Computed values

Compound, Space group, Functional, Result, observed
HgGaAlSe₄, I4̄, r2SCAN, electronic contribution to the dielectric constant 7.16, -
YSBr, Pnma, r2SCAN, electronic contribution to the dielectric constant 5.01; lowest Γ-point optical vibrational wavenumber 67 cm⁻¹; max. Gamma-point phonon frequency (incl. LO/TO splitting) 313 cm⁻¹; average frequency ω_avg of the polar lattice vibrations 154 cm⁻¹, -
K₂Ti(OH)₆, R3̄, r2SCAN, electronic contribution to the dielectric constant 3.00; wavenumber of the softest optical phonon 105 cm⁻¹; max. Gamma-point phonon frequency (incl. LO/TO splitting) 3564 cm⁻¹; highest principal index of refraction 1.78; maximum principal value of the titanium Born effective charge tensor 5.29 e, -
BaNb2Si3O12, P213, r2SCAN, "electronic contribution to the dielectric constant 3.42; wavenumber of the softest optical phonon 56 cm⁻¹; max. Gamma-point phonon frequency (incl. LO/TO splitting) 1130 cm⁻¹; wavenumber span over which the real part of the dielectric function ε_1 is negative, within 770 to 1250 cm⁻¹ 191 cm⁻¹", -
sodium tetrachlorobismuthate, P1̄, r2SCAN, electronic contribution to the dielectric constant 3.63; lowest Γ-point optical vibrational wavenumber 35 cm⁻¹; max. Gamma-point phonon frequency (incl. LO/TO splitting) 287 cm⁻¹; average frequency ω_avg of the polar lattice vibrations 53 cm⁻¹, -
yttrium sulfate, Pbcn, r2SCAN, electronic contribution to the dielectric constant 2.40; lowest Γ-point optical vibrational wavenumber 10 cm⁻¹; max. Gamma-point phonon frequency (incl. LO/TO splitting) 1274 cm⁻¹, -
BiCl₂F, P2₁/m, r2SCAN, electronic contribution to the dielectric constant 4.61, -
1T-zirconium disulfide, -, r2SCAN, electronic contribution to the dielectric constant 8.09, "electronic permittivity = 9.23 (in the basal plane, infrared reflectivity)"
Rb₂UTiO₆, P4mm, r2SCAN, electronic contribution to the dielectric constant 4.90; lowest Γ-point optical vibrational wavenumber 104 cm⁻¹; max. Gamma-point phonon frequency (incl. LO/TO splitting) 857 cm⁻¹; ω_min of the polar optical modes 104 cm⁻¹; Δn(0) 1.51, -
barium disulfide, C2/c, HSE06, electronic contribution to the dielectric constant 4.35; lowest Γ-point optical vibrational wavenumber 66 cm⁻¹; max. Gamma-point phonon frequency (incl. LO/TO splitting) 491 cm⁻¹, -
ScSiO₂(PO₄), P1, r2SCAN, electronic contribution to the dielectric constant 2.54; lowest Γ-point optical vibrational wavenumber 74 cm⁻¹; max. Gamma-point phonon frequency (incl. LO/TO splitting) 1247 cm⁻¹, -
Ba(SCN)2, Pnnm, PBEsol, electronic contribution to the dielectric constant 3.31; lowest Γ-point optical vibrational wavenumber -7 cm⁻¹; max. Gamma-point phonon frequency (incl. LO/TO splitting) 2101 cm⁻¹, -